Calculated properties

compound & system & theory & remark & Gibbs free energy of the first transition state (Si-O bond formation and H transfer) relative to the separated reactants at 25 °C [kJ mol⁻¹] \\
\hline
aqueous SiF$_{3}$-OSiH$_{3}$ + OH⁻ reaction (Si–O cleavage, SiO$_{2}$ cluster model) & 2 added explicit waters, c(etchant) = 1 mol/L, along the associative path & DLPNO-CCSD(T)/CBS//B3LYP-D4 plus ωB97M-V/SMD solvation & this method missed its lab check; no saddle was found, so a constrained structure stands in for it & 33.4 \\